DFT results

rev-vdW-DF2//r2SCAN+rVV10 run on bare Ir(111) surface, reaction AlHMe2 → AlMe2* + H* (dissociative adsorption), cell cross-section 1.02 nm² parallel to the surface (remark: not checked against measurements) finished: reaction energy (from the separated reactants to the product, at the best site found) = -3.10 eV
rev-vdW-DF2 run on reaction Ni(dmap)2* + O* → Ni(CH3N(CH3)CH2C(CH3)O)(dmap)* + OH* on Ni(111), dmap: 1-dimethylamino-2-propoxide (remark: this method puts whole depositions too far uphill) finished: reaction energy (each species adsorbed separately) = 0.02 eV
r2SCAN ΔSCF run on non-crystalline In–Ga–Zn oxide with [In]:[Ga]:[Zn] = 4:1:1, Ga atom (neighbours O at 1.81, 1.82, 1.85 and 1.86 Å; nearest metal In at 3.02 Å; 2.65 Å from the defect) at interstitial H (charge +1; as a hydroxyl; nearest metals Zn at 2.5 Å, In at 2.6 Å, Ga at 2.6 Å, In at 2.7 Å and In at 3.0 Å) (remark: not checked against measurements; a learned potential made the glass; without the cell's charged background, about 0.2 eV higher per unit of positive charge) finished: core-level Ga 2p binding-energy shift (relative to its element's mean in the defect-free film) = -0.51 eV
r2SCAN+rVV10 run on H-terminated Si(111) with one H per top-layer Si atom, etch step (*Si)SiH2F → *SiF + SiH2(g) (SiH2 leaving), simulation cell with a 1.15 nm² cross-section parallel to the surface (remark: this method missed its lab check on barriers; a structure isn't fully relaxed; the products lie above the transition state; the saddle covers only part of the step) finished: overall barrier (largest rise from any state to a later one, desorption included) = 3.08 eV
r2SCAN+rVV10 run on Y-doped m-ZrO2 (P21/c), 6.25 cat% Y, with 1.56% compensating O vacancies, in-plane cell vectors of the polar phase's (001) plane scaled by -2% biaxial strain, own orientation of lowest energy, one special quasi-random Zr30Y2O63 cell finished: density = 5.914 g/cm³, effective polar phonon frequency = 365 cm-1
harmonic transition-state theory on rev-vdW-DF2 run on surface step SiCl2OC(CH3)(CHC(CH3)(O))* → SiClOC(CH3)(CHC(CH3)(O))* + Cl* on the Ni/Si-terminated NiSi(111) surface (remark: this method missed its lab check on barriers; the surface itself rearranges) finished: log10 of the forward rate constant in s⁻¹ (200 °C) = 5.9, log10 of the forward rate constant in s⁻¹ (300 °C) = 7.1, log10 of the forward rate constant in s⁻¹ (400 °C) = 7.9, log10 of the backward rate constant in s⁻¹ (300 °C, per site at unit coverages) = 5.2
rev-vdW-DF2 run on reaction Ru(acac)2(CO)* → Ru(acac)(CO)* + acac* on Ru(0001), acac: acetylacetonate (remark: this method missed its lab check) finished: activation barrier from the adsorbed reactant = 0.48 eV
r2SCAN+rVV10 run on bare Cu(111) surface, reaction [C2H3O2]* + HfCp2Cl2 → Cl* + [C2H3O2]Hf(C5H5)2Cl* (HfCp2Cl2 = dichlorobis(cyclopentadienyl)hafnium) at a full inhibitor layer of acetic acid (bound by AcOH → C2H3O2* + ½ H2; 6.7 per nm²), cell footprint 1.48 nm² (remark: a surface atom is drawn up, over an unknown barrier; an unconfirmed saddle) finished: reacting Hf-O distance at the transition state = 3.01 Å, reacting Hf-Cl distance at the transition state = 2.46 Å, reacting Cl-Cu distance at the transition state = 4.15 Å
HSE06 on r2SCAN+rVV10 geometries run on La–Al co-doped polar o-phase ZrO2 (Pca2_1) with La on 3.12% and Al on 3.12% of cation sites, compensated by vacancies on 1.56% of O sites, stress-free, one Zr30LaAlO63 SQS, homogeneous ferroelectric reversal along the tetragonal-mediated path finished: calculated band gap (at the transition state) = 5.1 eV
r2SCAN+rVV10 run on one Fe atom on a free-standing trigonal-prismatic (1H) MoSe2 monolayer lacking one Se atom in the upper face and the Se atom directly beneath it, adsorption configuration, supercell of 79 atoms excluding the adatom finished: highest filled level relative to the vacuum (on the atom's side) = -4.84 eV, lowest empty level relative to the vacuum (on the atom's side) = -4.29 eV
r2SCAN-D4//ωB97X-D3(BJ) run on gas-phase addition reaction of OsO4 with HCHO giving OsO2(HCOO)(OH) (remark: not checked against measurements) finished: activation enthalpy at 298 K (from separated reactants, singlet path) = 64.9 kJ/mol
r2SCAN-D4/SMD//B3LYP-D4 run on aqueous cleavage of the Si-O bond of SiF2-O in the ring SiF2O(SiH2O) (a cluster model of strained SiO2) by water, neat H₂O, associative path, 3 added explicit H₂O (remark: this method missed its lab check; the change with temperature is unreliable; rough, as its top isn't a saddle) finished: log10 of the Eyring rate per bond in s⁻¹ (80 °C, in pure water) = 8.4, log10 of the Eyring rate per bond in s⁻¹ (160 °C, in pure water) = 8.1
rev-vdW-DF2 run on antiparallel bilayer SnSe2 halfway between the AbC AcB and AbC BaC stackings, compressive normal stress of 4 GPa across the layers, letters run bottom to top, capital letters denote anions (remark: not checked against measurements; sensitive to the choice of valence shells) finished: energy (enthalpy) relative to AbC AcB stacking = 70.28 meV per unit cell, interlayer spacing between the facing atomic planes = 2.564 Å
PBE0-D3(BJ) run on gaseous TaEt4 finished: dipole moment = 0.00 D, HOMO energy = -4.12 eV, calculated HOMO-LUMO gap = 2.88 eV, zero-point energy = 661.6 kJ/mol, standard entropy at 298 K = 550 J/(mol K), harmonic wavenumber of the strongest infrared band = 3023 cm-1
rev-vdW-DF2 run on V6O13 (hexavanadium tridecaoxide) in C2/m (remark: its phonons are doubtful; open d shells are described poorly without a U) finished: highest phonon frequency, without LO-TO splitting = 886 cm-1, zero-point energy = 0.069 eV/atom, vibrational entropy at 298 K per mole of formula units = 337.5 J/(mol K)
r2SCAN+rVV10 run on bare β-Si3N4(10-10), etch step HCl(g) → Cl (on 1 Si) + H (on 1 N) (HCl splitting its H-Cl bond, starting over Si and N), 1.32 nm² cell finished: highest occupied level of the slab (before the step, relative to vacuum) = -5.13 eV, lowest unoccupied level of the slab (before the step, relative to vacuum) = -3.27 eV, change in the cell's outward dipole (at the transition state, from the surface before the step) = 0.02 e Å
r2SCAN meta-GGA run on Rh on Ta's site in amorphous Ta50Si20N30, mean over sites (remark: a learned potential made the glass) finished: Bader charge of Rh = -0.67 e, Bader volume of Rh = 17.9 Å³, magnetic moment of Rh = 0.0 μB, distance from Rh to its nearest atom = 2.09 Å
LAK on r2SCAN geometries run on amorphous InGaZnO4 of low density (5.24 g/cm³), O atom (bonded to 1 Ga and 2 Zn at 1.84 to 1.95 Å), defect-free, quenched sample 7 (remark: such values missed their lab check; a learned potential made the glass) finished: quadrupole coupling C_Q of ¹⁷O = 5.12 MHz
rev-vdW-DF2 run on the reaction CH3CH* → CH3C* + H* on Sc/Si-terminated ScSi(010) (axes c < a < b) (remark: not checked against measurements) finished: reaction energy (each species adsorbed separately) = -0.34 eV
HSE06-D3(BJ)//r2SCAN+rVV10 run on slab of AlN(0001) with H2O on one quarter of the topmost Al atoms and OH on all the others, etch step *Al + *OH + HF(g) + H2O(g) → *Al-F + H2O(g) + H2O(g) (HF turning OH into H2O, with H2O as the proton's relay), computational cell spanning 1.00 nm² in the surface plane (remark: not checked against measurements; the polar slab has an unscreened field; the surface is metastable, as it has a lower form) finished: co-adsorption energy of both molecules before reaction (negative if bound) = -1.03 eV, reaction energy (from the separated reactants to the separated products, at the best site found) = -0.47 eV
harmonic transition-state theory on r2SCAN+rVV10//rev-vdW-DF2 run on the reaction Mo(C2H5)F2* → Mo(C2H5)F* + F* on Mo(110) (remark: the same calculation in rev-vdW-DF2 missed its lab check on barriers; the saddle has no imaginary mode on a rigid slab) finished: log10 of the forward rate constant in s⁻¹ (200 °C) = 8.5, log10 of the forward rate constant in s⁻¹ (300 °C) = 9.3, log10 of the forward rate constant in s⁻¹ (400 °C) = 9.8, log10 of the backward rate constant in s⁻¹ (300 °C, per site at unit coverages) = 4.8
ωB97M-V/SMD//B3LYP-D4 run on first activated complex in the rupture of the In-O bond of the In2O3 model cluster InF2(H2O)-OIn(OH)2(H2O) by the F⁻ anion in aqueous medium, 3 further explicit waters, etchant at 1 mol/L, a path on which the metal first binds the new group; at this point: In-F forms finished: In-O Wiberg bond order (bond to the leaving group) = 0.36, intrinsic atomic orbital charge on the central In = 1.62 e, intrinsic atomic orbital charge on the leaving O = -0.91 e, In-F Wiberg bond order (forming bond) = 0.09
binary-encounter-Bethe (BEB) theory on Hartree-Fock orbitals with an ωB97M-V threshold run on gaseous Hf(NMe2)(OH), name: (dimethylamido)(hydroxo)hafnium (remark: not checked against measurements; Hartree-Fock's electronic state may differ from DFT's) finished: total electron-impact ionization cross section at 8 eV = 0.865 Å², total electron-impact ionization cross section at 10 eV = 1.94 Å², total electron-impact ionization cross section at 12 eV = 2.99 Å², total electron-impact ionization cross section at 15 eV = 4.48 Å², total electron-impact ionization cross section at 20 eV = 7.32 Å², total electron-impact ionization cross section at 30 eV = 11.3 Å²
scalar-relativistic r2SCAN run on isolated neutral Ru–Pd diatomic system, lowest electronic state found, unrestricted calculation finished: net number of unpaired spins (1.5 Å apart) = 2, net number of unpaired spins (1.6 Å apart) = 2, net number of unpaired spins (1.8 Å apart) = 4, net number of unpaired spins (2 Å apart) = 4, net number of unpaired spins (2.2 Å apart) = 4